Computed values

r²SCAN gives Hf₂O₇Sc₂ in C2/m, No. 12 a static relative permittivity of 13.7.

r²SCAN predicts that CaAlH5 in P21/c has a static relative permittivity of 10.9.

r2SCAN and r2SCAN+rVV10 gives AgInSeTe in Cc, No. 9 a static relative permittivity of 11.9.

r2SCAN+U predicts that Mg₆NiO₈ in Fm3̄m, No. 225 has a static relative permittivity of 8.4.

r2SCAN+rVV10 and HSE06 gives C₈H₂₀Br₂CoO₆ in P1̄, No. 2 a static relative permittivity of 3.5.

r²SCAN gives AgAuO₄Y₂ in P6̄m2, No. 187 a static relative permittivity of 10.5.

r2SCAN and r2SCAN+rVV10 gives Cs₃S₄Ta in Pnma, No. 62 a static relative permittivity of 7.1.

r²SCAN gives AlInO₆W in P3̄1c, No. 163 a static relative permittivity of 22.0.

r²SCAN gives tugtupite (AlBeClNa₄O₁₂Si₄) a static relative permittivity of 4.8.

r2SCAN+U predicts that CoGaLa₂O₆ in R3̄, No. 148 has a static relative permittivity of 24.5.

r²SCAN predicts that h-InO₃Y has a static relative permittivity of 12.6. Measurements on InO3Y (P63cm) find a static permittivity of 10 (hexagonal, 298 K, impedance analysis).

r²SCAN predicts that WN2 in P6422 has a static relative permittivity of 21.8.

r²SCAN predicts that Sm(OH)2Cl in Pnma has a static relative permittivity of 10.1.

r²SCAN gives PbSn(PO4)2 in P21/c a static relative permittivity of 12.6.

r²SCAN predicts that Al₃O₇SrY in Cmm2, No. 35 has a static relative permittivity of 10.3.

r²SCAN predicts that AlFeRuTa in F4̄3m, No. 216 has a static relative permittivity of 50.5.